r²SCAN run on TiNb3C2P2 in P3m1 finished: DOS within ~0.2 eV of EF = 0.269 states/eV per atom
HSE06 run on Al2Cu3Ti5 in P3m1 finished: DOS within ~0.2 eV of EF = 0.491 states/eV per atom
PBEsol run on Ti5Pb4 in I4/mmm finished: DOS within ~0.2 eV of EF = 0.932 states/eV per atom, spin polarization ratio near the Fermi energy = -6.89 %, maximum site-projected spin moment = 0.425 μ_B
BEEF-vdW run on Co2FeGe4 in C2/m, ε_biax = +1.6% in the (001) plane finished: DOS within ~0.2 eV of EF = 0.509 states/eV per atom, spin polarization ratio near the Fermi energy = -14.47 %, maximum site-projected spin moment = 0.430 μ_B
HSE06 run on PdRuSc2 in Fm-3m, with the lattice vectors of Sc2RuNi finished: DOS within ~0.2 eV of EF = 0.231 states/eV per atom, Fermi velocity averaged over the Fermi surface = 6.956 10⁵ m/s
BEEF-vdW run on Co8Nb in I4/mmm, with the lattice vectors of NbRu8 finished: DOS within ~0.2 eV of EF = 1.388 states/eV per atom, spin polarization ratio near the Fermi energy = -72.68 %, maximum site-projected spin moment = 1.615 μ_B
vdW-DF-cx run on IrBaK2O5 in Immm, ε_biax = -0.5% in the (001) plane finished: DOS within ~0.2 eV of EF = 0.736 states/eV per atom
LDA run on C40 TiSi2 in P6222 finished: DOS within ~0.2 eV of EF = 0.408 states/eV per atom
LDA run on CuV in P4/mmm finished: DOS within ~0.2 eV of EF = 1.150 states/eV per atom, Fermi velocity averaged over the Fermi surface = 3.954 10⁵ m/s
MGGAC run on Pd2CuIn in P4/mmm finished: DOS within ~0.2 eV of EF = 0.218 states/eV per atom
OFR2 run on Sn2Co4Ru3 in P-3m1 (remark: not the ground state) finished: DOS within ~0.2 eV of EF = 1.172 states/eV per atom, spin polarization ratio near the Fermi energy = -18.66 %, maximum site-projected spin moment = 1.536 μ_B
PBEsol run on Cu3Sr2O5 in Immm, +1.5% [010]/[001] shear strain finished: DOS within ~0.2 eV of EF = 0.498 states/eV per atom, E_strained − E_unstrained = 0.605 meV/atom, stress in shear = 1.044 GPa